Simulation summary

gaseous GaH3(NMe3) (name: trihydrido(trimethylamine)gallium) was studied in G0W0@ωB97X-D3(BJ)//ωB97X-D3(BJ) (remark: not checked against measurements), where its binding energy of occupied level 2 counted down from the HOMO, degenerate levels counted once equals 10.7 eV, its binding energy of occupied level 3 counted down from the HOMO, degenerate levels counted once equals 13.9 eV, its binding energy of occupied level 4 counted down from the HOMO, degenerate levels counted once equals 14.2 eV, its binding energy of occupied level 5 counted down from the HOMO, degenerate levels counted once equals 14.2 eV, its binding energy of occupied level 6 counted down from the HOMO, degenerate levels counted once equals 15.0 eV and its binding energy of occupied level 7 counted down from the HOMO, degenerate levels counted once equals 16.9 eV.
gaseous Zn(OH)2 (name: dihydroxozinc) was studied in G0W0@ωB97X-D3(BJ)//ωB97X-D3(BJ) (remark: not checked against measurements), where its binding energy of occupied level 2 counted down from the HOMO, degenerate levels counted once equals 12.0 eV, its binding energy of occupied level 3 counted down from the HOMO, degenerate levels counted once equals 12.4 eV, its binding energy of occupied level 4 counted down from the HOMO, degenerate levels counted once equals 15.3 eV, its binding energy of occupied level 5 counted down from the HOMO, degenerate levels counted once equals 15.8 eV, its binding energy of occupied level 6 counted down from the HOMO, degenerate levels counted once equals 18.1 eV and its binding energy of occupied level 7 counted down from the HOMO, degenerate levels counted once equals 18.7 eV.
gaseous InF3(CO) (name: carbonyltrifluoroindium) was studied in G0W0@ωB97X-D3(BJ)//ωB97X-D3(BJ) (remark: not checked against measurements), where its binding energy of occupied level 2 counted down from the HOMO, degenerate levels counted once equals 14.1 eV, its binding energy of occupied level 3 counted down from the HOMO, degenerate levels counted once equals 14.8 eV, its binding energy of occupied level 4 counted down from the HOMO, degenerate levels counted once equals 15.7 eV, its binding energy of occupied level 5 counted down from the HOMO, degenerate levels counted once equals 17.7 eV, its binding energy of occupied level 6 counted down from the HOMO, degenerate levels counted once equals 18.9 eV and its binding energy of occupied level 7 counted down from the HOMO, degenerate levels counted once equals 21.7 eV.